Computed values

crystal & space group & system & theory & remark & result & measured \\
\hline
WMo2 & Fmmm & -2% uniaxial strain along [010] & PBE & - & density of electronic states g(E) within roughly 0.2 eV on either side of the Fermi level 0.589 states/eV per atom; strain energy per atom 6.375 meV atom⁻¹; tension-positive uniaxial stress -6.441 GPa & - \\
Ga4Sb3P & P-43m & - & LDA & - & density of electronic states g(E) within roughly 0.2 eV on either side of the Fermi level 0.019 states/eV per atom; VRH shear modulus G 37.31 GPa; modulus of elasticity (Hill average) 93.16 GPa; C11 97.53 GPa; C12 43.80 GPa; C44 46.50 GPa & - \\
FeNiP2Br2 & Pm & at 3 GPa & vdW-DF-C09 & - & density of electronic states g(E) within roughly 0.2 eV on either side of the Fermi level 0.523 states/eV per atom & - \\
TiTeSe & P3m1 & on the lattice of PdTeSe & rev-vdW-DF2 & doubtful & density of electronic states g(E) within roughly 0.2 eV on either side of the Fermi level 0.567 states/eV per atom & - \\
Fe4Co3 & R3 & - & PBE & - & density of electronic states g(E) within roughly 0.2 eV on either side of the Fermi level 1.011 states/eV per atom; spin polarisation in the vicinity of the Fermi level -59.83 %; maximum spin magnetic moment on a single atom 2.551 Bohr magnetons & - \\
AgNiAsCl & R3m & -0.8% biaxial strain in the (0001) plane & PBEsol & - & density of electronic states g(E) within roughly 0.2 eV on either side of the Fermi level 0.565 states/eV per atom; Fermi-surface average of v_F 3.490 10⁵ m/s; strain energy per atom 0.422 meV atom⁻¹; mean in-plane normal stress in the tension-positive convention -0.564 GPa & - \\
CuIn4 & I4/mmm & -3% uniaxial strain along [100] & r2SCAN & - & density of electronic states g(E) within roughly 0.2 eV on either side of the Fermi level 0.406 states/eV per atom & - \\
Si2CGe & R3m & - & PBE & - & density of electronic states g(E) within roughly 0.2 eV on either side of the Fermi level 0.226 states/eV per atom & - \\
ScTi3N4 & Pm-3m & on the lattice of ScAl3N4 & PBEsol & - & density of electronic states g(E) within roughly 0.2 eV on either side of the Fermi level 0.363 states/eV per atom; VRH shear modulus G 211.2 GPa; modulus of elasticity (Hill average) 526.8 GPa; C11 714.5 GPa; C12 162.9 GPa; C44 176.6 GPa & - \\
dhcp aluminum & - & - & r2SCAN & - & density of electronic states g(E) within roughly 0.2 eV on either side of the Fermi level 0.361 states/eV per atom; Fermi-surface average of v_F 13.53 10⁵ m/s; VRH shear modulus G 39.05 GPa; modulus of elasticity (Hill average) 102.6 GPa; C11 154.0 GPa; C12 66.73 GPa & Al (Fm-3m): Young's modulus = 70.3 GPa (isotropic); Al (fcc, Fm-3m): shear modulus = 26 GPa \\
PbGeSe3 & P3m1 & - & PBE & - & density of electronic states g(E) within roughly 0.2 eV on either side of the Fermi level 0.425 states/eV per atom & - \\
LuRu3B2 & P6/mmm & +3% biaxial strain in the (0001) plane & r2SCAN & - & density of electronic states g(E) within roughly 0.2 eV on either side of the Fermi level 0.647 states/eV per atom; strain energy per atom 31.59 meV atom⁻¹; mean in-plane normal stress in the tension-positive convention 12.73 GPa & - \\
Nb3W3PtAl & R3 & - & PBEsol & - & density of electronic states g(E) within roughly 0.2 eV on either side of the Fermi level 1.190 states/eV per atom & - \\
W4FeNiB4 & C2/m & +3% biaxial strain in the (100) plane, other dimensions held & PBE & - & density of electronic states g(E) within roughly 0.2 eV on either side of the Fermi level 0.417 states/eV per atom & - \\
LaFe2Ge2 & I4/mmm & on the lattice of LaFe2Si2 & RPBE & - & density of electronic states g(E) within roughly 0.2 eV on either side of the Fermi level 0.825 states/eV per atom & - \\
TaPtS4 & C2/m & at 1 GPa & r2SCAN+rVV10 & - & density of electronic states g(E) within roughly 0.2 eV on either side of the Fermi level 0.539 states/eV per atom & - \\
Si4C3Ge & P3m1 & - & rev-vdW-DF2 & - & density of electronic states g(E) within roughly 0.2 eV on either side of the Fermi level 0.215 states/eV per atom & - \\
SnSi3 & P-4m2 & on the lattice of GeSi3 & PBE & doubtful & density of electronic states g(E) within roughly 0.2 eV on either side of the Fermi level 0.024 states/eV per atom & - \\
A15 vanadium-gallium & - & - & PBE & - & density of electronic states g(E) within roughly 0.2 eV on either side of the Fermi level 1.803 states/eV per atom; spin polarisation in the vicinity of the Fermi level -2.31 %; maximum spin magnetic moment on a single atom 0.149 Bohr magnetons & - \\
RbNbF3 & Pm-3m & at 12 GPa & r2SCAN & - & density of electronic states g(E) within roughly 0.2 eV on either side of the Fermi level 0.968 states/eV per atom & - \\
CoAgAl & I4mm & -1.6% uniaxial strain along [001] & r2SCAN & doubtful & density of electronic states g(E) within roughly 0.2 eV on either side of the Fermi level 0.442 states/eV per atom & - \\
TlGaBi2 & P4/mmm & +1.6% uniaxial strain along [100], other dimensions held & LAK & - & density of electronic states g(E) within roughly 0.2 eV on either side of the Fermi level 0.493 states/eV per atom; strain energy per atom 1.152 meV atom⁻¹; tension-positive uniaxial stress 0.735 GPa & - \\
Zn2AsI & R-3m & - & WC & - & density of electronic states g(E) within roughly 0.2 eV on either side of the Fermi level 0.253 states/eV per atom; Fermi-surface average of v_F 6.691 10⁵ m/s & - \\
ZrTi3Si4 & Pm & -3.6% uniaxial strain along [100] & LDA & - & density of electronic states g(E) within roughly 0.2 eV on either side of the Fermi level 0.278 states/eV per atom; strain energy per atom 18.25 meV atom⁻¹; tension-positive uniaxial stress -10.84 GPa & - \\